DFT results

α-cristobalite SiO2(101) surface with 4.9 single silanol groups per nm², band of the Si-O stretch of OH bonded to Si (mixed with the bend of OH bonded to Si; motion of the slab's own bonds; 6 modes per cell) at the reacting site before the step Mo(CO)6 → Mo(CO)5* + CO, supercell cross-section 1.6 nm² / r²SCAN+rVV10 (remark: such values missed their lab check in r2SCAN+rVV10) / intensity-weighted mean harmonic frequency: 916 cm⁻¹ / ν̃_harm with H replaced by ²H: 884 cm⁻¹
ordered Hf0.5Zr0.5O2 (Pc), Al–N defect pair (Al_{Hf}–N_{O}), polar orthorhombic phase, Hf and Zr in alternate (001) planes, charge +3, at a 3-fold site of O, C1 symmetry, local vibrational mode: the 2nd highest of 2, an asymmetric O-N-O stretch / RPBE at r²SCAN's lattice (remark: its lab check passed, but had no case like this) / harmonic vibrational wavenumber: 917 cm⁻¹
zincblende GaSb, Si–vacancy defect pair (Si_{Sb}–V_{Sb}), charge 0, C1 symmetry, local vibrational mode: the highest of 3 / RPBE at r²SCAN's lattice / ω_harm (64-site cell, 1 k-point): 375 cm⁻¹
hydroxylated hexagonal La2O3(0001), with 10.0 OH per nm², band of the Si-O stretch of O bonded to three La and Si (mixed with the symmetric La-O stretch of O bonded to three La and Si; one mode per cell) at the reacting site after the step O-H* + SiMe3(NMe2) → O-SiMe3* + HNMe2, 1.2 nm² cell / r²SCAN+rVV10 (remark: such values missed their lab check in r2SCAN+rVV10; one of several forms of this termination; the product may have lower forms) / ω_harm: 952 cm⁻¹ / ν̃_harm with H replaced by ²H: 933 cm⁻¹
(0001)-oriented β-Si3N4 with 6.0 NH2 and 6.0 NH surface species per nm², band of the antisymmetric C-H stretch of CH3 bonded to C (12 modes per cell) at the reacting site after the step N-H* + Mo(NtBu)2(NMe2)2 → N-Mo(NtBu)2(NMe2)* + HNMe2, supercell cross-section 1.5 nm² / rev-vdW-DF2 (remark: such values missed their lab check in r2SCAN+rVV10; the product may have lower forms) / intensity-weighted mean harmonic frequency: 3014 cm⁻¹
bare Ru(0001) surface, band of the symmetric Ru-C stretch of CH3 bonded to three Ru (one mode per cell) at the reacting site after the step AlMe2(OiPr) → AlMe(OiPr)* + Me*, supercell cross-section 1.0 nm² / rev-vdW-DF2 (remark: such values missed their lab check in r2SCAN+rVV10; the product may have lower forms) / ω_harm: 392 cm⁻¹
wurtzite GaN, P–F defect pair (P_{N}–F_{i}), charge +1, Cs symmetry, local vibrational mode: the highest of 4, shared by the defect's F and P / PBEsol at r²SCAN's lattice (remark: may lie within the host's longitudinal optical band) / harmonic vibrational wavenumber: 741 cm⁻¹
bare Mo(110) surface, band of the skeletal bend at N bonded to two C and two Mo (mixed with the antisymmetric Mo-N stretch of N bonded to two C and two Mo; the lower in wavenumber of 2 such; one mode per cell) at the reacting site after the step SiMe3(NMe2) → SiMe3* + NMe2*, supercell cross-section 1.1 nm² / DFT (PBEsol) (remark: such values missed their lab check in r2SCAN+rVV10; the product may have lower forms) / ω_harm: 377 cm⁻¹